DFT results

- pristine (0001) facet of β-phase Si₃N₄, Si atom (in C4H9Si; bonded to 4 C) of reacted SiMe4 (split into C4H9Si (on Si) and 3 × H (on N)), adsorption density 0.67 nm⁻²: HSE06 ΔSCF on r2SCAN+rVV10 geometries (remark: its lab check passed, but had no case like this; the surface is metastable, as it has a lower form; other products may be lower) Si 2p3/2 core-level binding energy (CLBE, from the surface's pre-adsorption vacuum level, aligned to one measured peak) 106.19 eV, ΔEB(Si 2p3/2) relative to the substrate line -0.62 eV